Q: What does r2SCAN+rVV10 give for the ligand transfer F* + SiBr4 → Br* + SiFBr3, which hands Br to a top Hf atom (originally bonded to 5 F and 3 O) on fluorinated monoclinic HfO2(-111), with 18.3 F per nm² (1.31 nm² cell) (remark: the starting site has a lower form; the surface is metastable, as it has a lower form)?
A: The Bader charge of the reacting F at the TS is -0.86 e, the Bader charge of the reacting Si at the TS is 2.70 e and the Bader charge of the reacting Br at the TS is -0.55 e.

Q: What does LAK on r2SCAN geometries give for an O atom (bonded to 4 In; 3.91 Å from the defect) at interstitial H (charge -1; as a hydroxyl; nearest metals Zn at 2.5 Å, Zn at 2.6 Å, In at 2.7 Å, In at 2.7 Å and In at 2.8 Å) in non-crystalline In-Zn oxide of metal composition In:Zn = 5:1 (remark: such values missed their lab check; a learned potential made the glass; it may ionize in a larger cell; metals trap two of the electrons, and in HSE06 such forms are almost never as stable as charge +1)?
A: The ¹⁷O quadrupole coupling constant (C_Q) is 2.28 MHz.

Q: What does HSE06 hybrid DFT give for the Cl_{C}–Fᵢ center in 4H-SiC (4H polytype, charge -1, spin 1/2, on the hexagonal site of C, about C1 symmetry, nucleus: Cl with 3 Si at 2.03 to 2.53 Å and 1 F at 2.20 Å, part of the defect, 2.53 Å from the atom with the most spin) (remark: the isotropic part lacks core polarization; in a test radical the isotropic part was over 25% off the all-electron value)?
A: The ³⁵Cl principal hyperfine coupling constant of smallest magnitude is 19.8 MHz, the chlorine-35 hyperfine interaction principal value of second-largest magnitude is 20.8 MHz and the ³⁵Cl HFC tensor principal component (largest in magnitude) is 27.8 MHz.

Q: What does r2SCAN ΔSCF on r2SCAN+rVV10 geometries give for a surface Ti atom (bonded to 5 N, and to Cl of the adsorbate; 0.1 Å above the adsorbate-free surface's top heavy atom) beside the adsorbed product of the step BCl3 → BCl2* + Cl* on clean (100)-oriented TiN surface (areal coverage of 0.86 per square nanometer) (remark: its lab check passed, but had no case like this; the product may have lower forms)?
A: The ΔBE(Ti 2p3/2) vs. the substrate peak is 0.54 eV, the initial-state term of ΔE_B(Ti 2p3/2) relative to the substrate line is 0.61 eV and the final-state (screening) contribution to the Ti 2p3/2 binding energy shift from the substrate line is -0.07 eV.

Task: estimate the LAK on r2SCAN geometries result for an O atom (bonded to 1 In and 2 Ga at 1.90 to 2.30 Å) in non-crystalline In-Ga oxide of metal composition In:Ga = 1:1 (undefected host, quenched structure no. 8) (remark: such values missed their lab check; a learned potential made the glass).
Answer: ¹⁷O quadrupole coupling constant (C_Q) 4.96 MHz

Q: What does LC-ωPBE-D3(BJ)/SMD//B3LYP-D4 give for H₃PO₄-assisted hydrolysis of the Si–O bond in Si(OH)₃-OHf(OH)₃ (hafnium silicate cluster model) in aqueous solution (3 additional explicit water molecules, 1 M etchant, associative mechanism) (remark: this method missed its lab check; includes the metal's uptake of water; the metal may hold too few waters; forms with a further bridge, which can be much lower, were left out)?
A: The ΔG_IM relative to the sum of the isolated reactants (adduct intermediate, T = 25 °C) is 1.6 kJ/mol and the ΔG of the product complex vs. separated reactants (25 °C) is -81.2 kJ/mol.

Q: What does PBE0-D3(BJ) on r2SCAN+rVV10 geometries give for one N2 molecule in amorphous Y2Si2O7 (remark: not checked against measurements; a learned potential made the glass)?
A: The dissolution energy at the most favourable site (referenced to the free gas, negative for binding, 5-cell median) is 0.39 eV.

Q: What does r2SCAN meta-GGA give for the Σ3 (112)[11̄0] symmetric tilt grain boundary in fluorite CoSi₂ with Mn at the Co site (boundary loaded with 0.96 solute atoms per nm²) (remark: not checked against measurements)?
A: The ΔE_seg, most stable site, referenced to the like site in bulk CoSi₂ (negative for binding) is -0.72 eV.

Task: estimate the r2SCAN+rVV10//rev-vdW-DF2 result for Si₂H₆* dissociation into SiH₃SiH₂* and H* on Si-terminated Mo₃Si(110) with 17.7 preadsorbed F atoms per nm² (supercell area of 1.35 nm²) (remark: the same calculation in rev-vdW-DF2 missed its lab check on clean surfaces' barriers; the surface itself rearranges; it may split as it lands; the layer rearranges into a higher form than its reference, and a lower one may exist).
Answer: forward barrier E_a,fwd, referenced to the adsorbed reactant 2.73 eV

Q: What does r2SCAN on r2SCAN+rVV10 geometries give for a surface Ge atom (bonded to 3 Ge, and to Al of the adsorbate; 0.3 Å below the adsorbate-free surface's top heavy atom) beside intact adsorbed AlCl3 on bare Ge(100) in the p(2×2) buckled-dimer reconstruction (areal coverage of 0.78 per square nanometer)?
A: The Bader effective charge of germanium in the ground state is -0.43 e and the Bader atomic charge q(Ge) in the core-hole final state, hole charge counted is -0.66 e.

Task: estimate the PBEsol ΔSCF on r2SCAN+rVV10 geometries result for an O atom (bonded to H and P; one of 2 alike) of intact adsorbed BuPO3H2 on adsorbate-free Ru(0001) (areal coverage of 0.63 per square nanometer) (remark: its lab check passed, but had no case like this).
Answer: O 1s BE (vs. E_F, one-point calibration to experiment) 532.84 eV

Task: estimate the G0W0 from r2SCAN + r2SCAN relaxation energies result for an Auᵢ center in ordered Mg₀.₂₅Zn₀.₇₅Se (P4̄3m) (alloy with an ordered atomic arrangement) (remark: a lower state may be missing; spin-orbit coupling matters here, and is left out; less sure for a partly filled d or f shell; the host's gap may be too narrow; not converged with the cell's size; not checked against measurements).
Answer: (-/+) thermodynamic transition level above the valence band edge 2.72 eV

Task: estimate the PBEsol on HSE06 geometries result for a Si dangling bond (backed by two Si and one Ge, a model of the Pb1 centre) (charge 0; spin moment 1 μB; 1.0 Å into the Si0.5Ge0.5 from the interface; nearest its centre are Si at 0.0 Å, Si at 2.3 Å and Si at 2.3 Å) in a stack of SiO2 on Si0.5Ge0.5(001) strained to Si (remark: atoms' shifts narrowly missed their lab check; one small model of the interface; the alloy is an ordered stand-in).
Answer: defect-induced initial-state ΔE_B(O 1s) for one atom at a distance of 3.6 Å from the defect center 0.01 eV, defect-induced initial-state ΔE_B(Si 2p) for one atom at a distance of 3.6 Å from the defect center 0.04 eV, defect-induced initial-state ΔE_B(Ge 2p) for one atom at a distance of 3.7 Å from the defect center 0.01 eV, defect-induced initial-state ΔE_B(Si 2p) for one atom at a distance of 3.7 Å from the defect center -0.02 eV, mean initial-state Si 2p core-level shift (CLS) in binding energy due to the defect for 2 atoms at 3.9 Å from its centre -0.01 eV and defect-induced initial-state ΔE_B(O 1s) for one atom at a distance of 3.9 Å from the defect center -0.02 eV

Task: estimate the CCSD(T) with measured sublimation enthalpies and rev-vdW-DF2's formation energy of the solid result for the reaction Ti(CH3)2Cp2(g) + 1/2 Si2Cl6(g) + 11/2 H2(g) → TiSi(s) + 6 C2H4(g) + 3 HCl(g).
Answer: reaction enthalpy ΔH at T = 298 K 3.23 eV

Task: estimate the PBEsol on r2SCAN+rVV10 geometries result for a free-standing (001) film of 6 cation layers cut from monoclinic (P21/c) ZrO2 (2×1 cell, bare, doped with 1 Be for Zr and 1 O vacancy per 54 Å² cell, dopants in the middle layers) (remark: not checked against measurements; the doped film is only metastable).
Answer: incorporation energy per Be dopant from wurtzite BeO, with monoclinic ZrO₂ as by-product 2.359 eV per Be and absolute value of the change in the vacuum potential jump on dopant incorporation 0.25 eV

Q: What does ωB97M-V/SMD//B3LYP-D4 give for the aqueous reaction with reactants SiH₂F(SiH₃) and NH₂OH and products SiH₂F(ONH₂) and SiH₄ (in pure water, 1 M undissociated molecules, continuum solvation only) (remark: checked against only a few measurements)?
A: The ΔG at 25 °C is -107.4 kJ/mol and the ΔE_rxn (electronic) is -105.7 kJ/mol.

Task: estimate the harmonic transition-state theory on RPBE//rev-vdW-DF2 result for the reaction Ru(Me-amd)2(CO)2* → Ru(Me-amd)2(CO)* + CO* on Al-terminated RuAl(100) precovered with 2.5 CH3 per nm² (1.61 nm² cell, Me-amd: N,N'-dimethylacetamidinate) (remark: the barrier may be far too high, as the path may not begin at the reactant's lowest pose; the saddle has no imaginary mode on a rigid slab; any barrier to entering the layer is left out; DFT didn't follow the whole path; may be too fast, as any rise to the separated fragments isn't counted).
Answer: log10 of the reactive sticking probability at 300 °C, assuming no blocking by the layer -23.1

Task: estimate the LAK on r2SCAN geometries result for an O atom (bonded to 1 Ga and 2 Zn at 1.83 to 1.97 Å) (the lower in coupling of 2 such) in amorphous In-Ga-Zn oxide (In:Ga:Zn = 1:3:6) (defect-free, quenched sample 8) (remark: such values missed their lab check; a learned potential made the glass).
Answer: ¹⁷O quadrupole coupling constant (C_Q) 3.88 MHz

Task: estimate the r2SCAN+rVV10 result for the etch step *Ga + *AsH2 + HBr(g) → *Ga-Br + AsH3(g) (HBr turning AsH2 into AsH3, with its Br going to Ga; once the site has reacted with 2 HBr) on bare In0.5Ga0.5As(110) (1.46 nm² cell) (remark: the alloy is an ordered stand-in).
Answer: zero-point correction to the activation barrier (from the start of the path) -0.04 eV, transition-state ZPVE relative to that of the separated reactants -0.04 eV and change in zero-point energy from isolated reactants to isolated products 0.01 eV

Q: What does r2SCAN meta-GGA give for the Σ9 (221)[11̄0] symmetric tilt grain boundary in fcc Al (tension along z (GB normal) at 0 K, ε_xx = ε_yy = 0, 80-site bicrystal, min. width 5.6 Å, inter-GB distance 14 Å, ENCUT = 450 eV, ε_zz referred to the pure bicrystal length, σ_zz > 0 for tension)?
A: The normal traction at 30% strain is 9.2 GPa and the normal traction at 33% strain is 7.8 GPa.

Task: estimate the HSE06 ΔSCF on r2SCAN geometries result for an O atom (neighbours In at 2.16 Å (which has 5 O), In at 2.18 Å (5 O), In at 2.24 Å (5 O), In at 2.44 Å (6 O); 2.33 Å from the defect) at an O vacancy holding one H (charge +1; as H on metal; the missing O was bonded to 2 In and 1 Ga; nearest metals Ga at 1.9 Å, In at 2.3 Å, In at 2.6 Å, In at 3.2 Å and In at 3.4 Å) in non-crystalline In-Ga oxide of metal composition In:Ga = 2:1 (remark: not checked against measurements; a learned potential made the glass; without the cell's charged background, about 0.2 eV higher per unit of positive charge).
Answer: O 1s core-level shift (CLS) from the mean O binding energy in the pristine film 0.42 eV

Task: estimate the harmonic transition-state theory on rev-vdW-DF2 result for the reaction SiH₃N(CH₃)₂* → SiH₂N(CH₃)₂* + H* on Ni-terminated δ-Ni₂Si(100) (axes b < a < c) precovered with 5.7 Cl per nm² (supercell area of 1.05 nm²) (remark: this method missed its lab check on clean surfaces' barriers; the layer rearranges into a higher form than its reference, and a lower one may exist; may be too fast, as any rise to the separated fragments isn't counted).
Answer: log10 of the reactive sticking probability at 300 °C, assuming no blocking by the layer 0.0

Task: estimate the HSE06 hybrid DFT result for Ir on Ca's site in CaF2 (Fm-3m) (remark: this charge state isn't settled).
Answer: nearest-neighbour Ir–Ca distance, charge state -5 2.55 Å and off-center displacement of Ir (charge state -5) 1.32 Å

Q: What does HISS give for the Cᵢ–Fᵢ center in Si (spin-polarized, total moment 1 μB at charge state 0 and 0 μB at charge state -1) (remark: such barriers missed their lab check, and real ones can be far lower)?
A: The classical electron-capture energy barrier from the crossing of the configuration-coordinate curves, initial charge 0 is 0.16 eV, the electron capture barrier from Marcus theory (initial charge state 0) is 0.16 eV and the hole capture barrier from Marcus theory (initial charge state -1) is 1.30 eV.

Task: estimate the r2SCAN meta-GGA result for monolayer In₂S₂Se in the α-In₂Se₃ structure with atomic sequence S–In–S–In–Se from bottom to top (E(AbCaB) − E(polar, fourfold metal below), AbCaB with sixfold metals and centred middle anion on its own relaxed lattice) (remark: not checked against measurements).
Answer: relative energy (polar phase set to zero) 105.52 meV per 5-atom cell

Q: What does ωB97M-V//r2SCAN+rVV10 give for the reaction O-H* + GaMe2Cl → O-GaMeCl* + CH4 (first ligand exchange) on hydroxyl-covered β-Ga₂O₃(010) surface bearing 5.8 terminal and 5.8 bridging OH groups nm⁻² (1.37 nm² supercell) (remark: not checked against measurements)?
A: The adsorption energy before reaction, E(adsorbed) − E(separated) is -1.62 eV, the reaction energy ΔE, separated reactants → separated products is -1.48 eV, the E(separated products, best site found) − E(separated reactants) is -2.41 eV, the energy of the adsorbed products relative to the separated reactants, before desorption is -1.62 eV and the product desorption energy is 0.13 eV.

Task: estimate the PBEsol with a finer k-mesh on r2SCAN+rVV10 geometries result for a shorted capacitor of polar (Pca21) Hf0.5Zr0.5O2 (111) between Rh(111) electrodes (6 cation planes thick, ordered alloy, fcc Rh strained to fit the film, abrupt single-domain model, polarization counted from cubic fluorite, with 1/2 O removed and 1/2 N added for each outermost cation at its top interface, polarized away from the top interface) (remark: the same calculation in HSE06 missed its lab check).
Answer: electron barrier height for polarization directed away from the interface 1.62 eV, Φ_n (P pointing toward the interface) 1.90 eV, E_F − E_V at the interface that the polarisation points away from 2.40 eV and hole Schottky barrier height with polarization pointing toward the interface 2.12 eV

Task: estimate the PBEsol on r2SCAN geometries result for one excess Ti atom in hydrogenated a-SiN at 20 at.% H (q = 0, average of the lowest-energy sites of the cells) (remark: not checked against measurements; the glass is a bond-switching model; this method may prefer other sites).
Answer: E_sol (ref. bulk Ti) 0.05 eV and insertion energy relative to an isolated Ti atom -5.78 eV

Q: What does transition-state theory with Eckart tunneling on PBE0-D3(BJ)//ωB97X-D3(BJ) give for the gas-phase reaction CoCp2 + SiF(OSiH3)3 → CoCpF + Si(OSiH3)3(cyclo[CHCHCHCHCH]) (second reactant: a molecular model of a fluoride; surface modeled: silica) (remark: not checked against measurements; needs a change of spin, so may be far slower; another path, which needs no crossing of spins, may set the rate)?
A: The lg(k/cm³ molecule⁻¹ s⁻¹) for reaction on the quartet spin surface at 100 °C and p → ∞ is -34.8, the lg(k/cm³ molecule⁻¹ s⁻¹) for reaction on the quartet spin surface at 200 °C and p → ∞ is -30.8, the lg(k/cm³ molecule⁻¹ s⁻¹) for reaction on the quartet spin surface at 300 °C and p → ∞ is -28.1 and the lg(k/cm³ molecule⁻¹ s⁻¹) for reaction on the quartet spin surface at 400 °C and p → ∞ is -26.2.

Q: What does PBE0-D3(BJ)//ωB97X-D3(BJ) give for gaseous PH2(NiPr2) (name: (diisopropylamino)phosphine) (remark: not checked against measurements; the ion is at best metastable)?
A: The ionization energy (adiabatic) is 7.28 eV.

Q: What does RPBE ΔSCF on r2SCAN+rVV10 geometries give for a Cl atom (in Cl2Mo; bonded to Mo, and to 3 Ta of the surface) of reacted MoCl5 (split into Cl2Mo (on Ta) and 3 × Cl (on Ta)) on bare θ-TaN(0001), ending in Ta (coverage 1.12 per nm²) (remark: its lab check passed, but had no case like this; the surface is metastable, as it has a lower form; other products may be lower)?
A: The Cl 2p3/2 BE (vs. E_F, one-point calibration to experiment) is 200.72 eV.

Task: estimate the r2SCAN+rVV10 result for the reaction AlCl3(g) → AlCl2* + Cl* (dissociative adsorption; AlCl2 goes to the Al adatom and Cl to the Al rest atom) at an adatom and the nearest rest atom (bare Al and bare Al) on clean AlN(0001)-2×2 with Al adatoms (1.00 nm² cell) (remark: not checked against measurements; one fragment hasn't reached its own site; other bonds change too).
Answer: E(product) − E(separated reactants) -3.21 eV